DFT results

Compound & Symmetry & Case & Method & Remark & Average change in carbon 1s binding energy from its perfect-crystal value for 3 atoms 1.7 Å from the defect center (initial-state approximation) [eV] & Initial-state C 1s core-level binding-energy shift relative to the perfect crystal, averaged over 3 atoms 2.6 Å from the defect center (3rd highest value among 3 site types at that distance) [eV] & Initial-state C 1s core-level binding-energy shift relative to the perfect crystal, averaged over 2 atoms 2.6 Å from the defect center (2nd highest value among 3 site types at that distance) [eV] & Initial-state C 1s core-level binding energy shift relative to pristine bulk, averaged over 3 atoms at 2.6 Å from the defect center (highest value among 3 inequivalent site types at that distance) [eV] & Initial-state C 1s core-level binding energy shift relative to the pristine crystal, averaged over 2 atoms at 3.0 Å from the defect center (lower value of 2 inequivalent site types at that distance) [eV] & C 1s BE(defective) − BE(pristine), initial state only, 3-atom mean for the higher-valued of 2 kinds of site at 3.0 Å from the defect centre [eV] \\
\hline
carbon & Fd$\bar{3}$m & Mg$_{C}$–Al$_{C}$ center, net charge -1 e & r2SCAN & such values missed their lab check; one k-point can split like atoms by about 0.3 eV & -2.58 & -3.30 & -0.94 & 0.21 & -1.11 & 0.27 \\